- additional N atom in a-Ru37Ta37N26, mean over cells: r²SCAN on a learned potential's geometries (remark: a learned potential made the glass; too high, as those sites weren't relaxed in DFT) median relative energy of the remaining sites above the ground-state site 2.00 eV
- additional N atom in a-Ru80P20, mean over cells: r²SCAN on a learned potential's geometries (remark: a learned potential made the glass; too high, as those sites weren't relaxed in DFT) median relative energy of the remaining sites above the ground-state site 1.35 eV